First-principles data

r²SCAN gives dual cation-doped m-ZrO<sub>2</sub> (P21/c) with Y on 12.5% and Ce on 6.25% of cation sites and charge-compensating vacancies on 3.12% of O sites (fully relaxed, single Zr<sub>26</sub>Y<sub>4</sub>Ce<sub>2</sub>O<sub>62</sub> SQS) (remark: not checked against measurements) a mean optical permittivity of 4.76.

r²SCAN predicts that monoclinic Hf<sub>0.5</sub>Zr<sub>0.5</sub>O<sub>2</sub>, space group P21/c, with Al on 3.12% and Ta on 3.12% of cation sites (fully relaxed, single Hf<sub>15</sub>Zr<sub>15</sub>AlTaO<sub>64</sub> SQS) (remark: not checked against measurements) has a mean optical permittivity of 4.69.

HSE gives Pca2₁ HfO<sub>2</sub> with 18.8% Er on cation sites, compensated by vacancies on 4.69% of O sites (fully relaxed, single Hf<sub>26</sub>Er<sub>6</sub>O<sub>61</sub> SQS) (remark: not checked against measurements; the polar phase is strongly distorted) a mean optical permittivity of 4.26.

r2SCAN+rVV10 gives Pca2₁ ZrO<sub>2</sub> with 6.25% Al on cation sites, compensated by vacancies on 1.56% of O sites (fully relaxed, single Zr<sub>30</sub>Al<sub>2</sub>O<sub>63</sub> SQS) (remark: not checked against measurements) a mean optical permittivity of 4.94.

r²SCAN predicts that P21/c HfO<sub>2</sub> with 12.5% of the cations replaced by Gd, charge-balanced by O vacancies at 3.12% site concentration (fully relaxed, single Hf<sub>28</sub>Gd<sub>4</sub>O<sub>62</sub> SQS) (remark: not checked against measurements) has a mean optical permittivity of 4.45.

HSE predicts that Pca2₁ ZrO<sub>2</sub> with 6.25% Mg on cation sites, compensated by vacancies on 3.12% of O sites (fully relaxed, single Zr<sub>30</sub>Mg<sub>2</sub>O<sub>62</sub> SQS) (remark: not checked against measurements) has a mean optical permittivity of 4.53.

GGA-PBEsol gives tetragonal (P42/nmc) Hf0.5Zr0.5O2 with Lu on 6.25% of the cation sites and compensating vacancies on 1.56% of the O sites (clamped to the polar phase's (111) plane at +2% biaxial strain, in its own lowest orientation, one quasi-random Hf15Zr15Lu2O63 cell) (remark: not checked against measurements; the tetragonal cell is distorted, and is tetragonal only on average) a mean optical permittivity of 5.25.

HSE gives dual cation-doped m-Hf<sub>0.5</sub>Zr<sub>0.5</sub>O<sub>2</sub> (P21/c) with Y on 3.12% and Gd on 3.12% of cation sites and charge-compensating vacancies on 1.56% of O sites (fully relaxed, single Hf<sub>15</sub>Zr<sub>15</sub>YGdO<sub>63</sub> SQS) (remark: not checked against measurements) a mean optical permittivity of 4.32.

r²SCAN predicts that P21/c ZrO<sub>2</sub> with 9.38% of the cations replaced by Pb, charge-balanced by O vacancies at 4.69% site concentration (fully relaxed, single Zr<sub>29</sub>Pb<sub>3</sub>O<sub>61</sub> SQS) (remark: not checked against measurements) has a mean optical permittivity of 5.05.

LDA predicts that Pca2₁ Hf<sub>0.5</sub>Zr<sub>0.5</sub>O<sub>2</sub> with 18.8% In on cation sites, compensated by vacancies on 4.69% of O sites (fully relaxed, single Hf<sub>13</sub>Zr<sub>13</sub>In<sub>6</sub>O<sub>61</sub> SQS) (remark: not checked against measurements; the polar phase is strongly distorted; a more distorted form of the stress-free polar phase is lower) has a mean optical permittivity of 5.22.

GGA-PBEsol gives P21/c HfO<sub>2</sub> with 12.5% of the cations replaced by Sm, charge-balanced by O vacancies at 3.12% site concentration (fully relaxed, single Hf<sub>28</sub>Sm<sub>4</sub>O<sub>62</sub> SQS) (remark: not checked against measurements) a mean optical permittivity of 4.85.

r2SCAN+rVV10 predicts that monoclinic (P21/c) ZrO2 with Er on 12.5% of the cation sites and compensating vacancies on 3.12% of the O sites (stress-free, one quasi-random Zr28Er4O62 cell) (remark: not checked against measurements) has a mean optical permittivity of 4.72.

HSE gives t-phase Hf<sub>0.5</sub>Zr<sub>0.5</sub>O<sub>2</sub> (space group P42/nmc) with 9.38 cation% Ce (fully relaxed, single Zr<sub>15</sub>Hf<sub>14</sub>Ce<sub>3</sub>O<sub>64</sub> SQS) (remark: not checked against measurements) a mean optical permittivity of 4.71.

r²SCAN predicts that tetragonal P42/nmc Hf<sub>0.5</sub>Zr<sub>0.5</sub>O<sub>2</sub> with Sr substituting 6.25% of the cation sites and charge-compensating vacancies on 3.12% of the O sites (Hf<sub>15</sub>Zr<sub>15</sub>Sr<sub>2</sub>O<sub>62</sub> SQS supercell, one configuration, matched to the polar phase's (001) plane at 0% biaxial strain, own lowest-energy orientation) (remark: not checked against measurements; the tetragonal cell is distorted, and is tetragonal only on average) has a mean optical permittivity of 4.75.

r²SCAN gives P21/c ZrO<sub>2</sub> with 6.25% of the cations replaced by Er, charge-balanced by O vacancies at 1.56% site concentration (fully relaxed, single Zr<sub>30</sub>Er<sub>2</sub>O<sub>63</sub> SQS) (remark: not checked against measurements) a mean optical permittivity of 4.76.

GGA-PBEsol gives Pca2₁ ZrO<sub>2</sub> with 9.38% Zn on cation sites, compensated by vacancies on 4.69% of O sites (fully relaxed, single Zr<sub>29</sub>Zn<sub>3</sub>O<sub>61</sub> SQS) (remark: not checked against measurements) a mean optical permittivity of 5.36.

HSE predicts that monoclinic (P21/c) ZrO2 with Te on 12.5% of the cation sites (stress-free, one quasi-random Zr28Te4O64 cell) (remark: not checked against measurements) has a mean optical permittivity of 4.70.

HSE predicts that scandium-doped tetragonal Hf<sub>0.5</sub>Zr<sub>0.5</sub>O<sub>2</sub> (P42/nmc), 6.25% of cation sites, with O vacancies on 1.56% (compensating) plus 1.56% (uncompensated) of O sites (fully relaxed, single Hf<sub>15</sub>Zr<sub>15</sub>Sc<sub>2</sub>O<sub>62</sub> SQS) (remark: not checked against measurements; the tetragonal cell is distorted, and is tetragonal only on average) has a mean optical permittivity of 4.69.

r²SCAN gives P21/c Hf<sub>0.5</sub>Zr<sub>0.5</sub>O<sub>2</sub> with 6.25% of the cations replaced by Ba, charge-balanced by O vacancies at 3.12% site concentration (fully relaxed, single Hf<sub>15</sub>Zr<sub>15</sub>Ba<sub>2</sub>O<sub>62</sub> SQS) (remark: not checked against measurements) a mean optical permittivity of 4.66.

HSE gives P21/c Hf<sub>0.5</sub>Zr<sub>0.5</sub>O<sub>2</sub> with 6.25% of the cations replaced by Cd, charge-balanced by O vacancies at 3.12% site concentration (fully relaxed, single Hf<sub>15</sub>Zr<sub>15</sub>Cd<sub>2</sub>O<sub>62</sub> SQS) (remark: not checked against measurements) a mean optical permittivity of 4.32.

r2SCAN+rVV10 predicts that t-phase HfO<sub>2</sub> (space group P42/nmc) with 6.25 cation% Si (fully relaxed, single Hf<sub>30</sub>Si<sub>2</sub>O<sub>64</sub> SQS) (remark: not checked against measurements; the tetragonal cell is distorted, and is tetragonal only on average; the cell is held, and may deform if free) has a mean optical permittivity of 4.65.

GGA-PBEsol gives P21/c Hf<sub>0.5</sub>Zr<sub>0.5</sub>O<sub>2</sub> with 18.8% of the cations replaced by Gd, charge-balanced by O vacancies at 4.69% site concentration (fully relaxed, single Hf<sub>13</sub>Zr<sub>13</sub>Gd<sub>6</sub>O<sub>61</sub> SQS) (remark: not checked against measurements) a mean optical permittivity of 4.92.

r2SCAN+rVV10 gives Pca2₁ HfO<sub>2</sub> with 6.25% Y on cation sites, compensated by vacancies on 1.56% of O sites (fully relaxed, single Hf<sub>30</sub>Y<sub>2</sub>O<sub>63</sub> SQS) (remark: not checked against measurements) a mean optical permittivity of 4.67.

LDA predicts that the P21/c monoclinic phase of HfO<sub>2</sub> with C dopants occupying 6.25% of cation sites (fully relaxed, single Hf<sub>30</sub>C<sub>2</sub>O<sub>64</sub> SQS) (remark: not checked against measurements) has a mean optical permittivity of 4.81.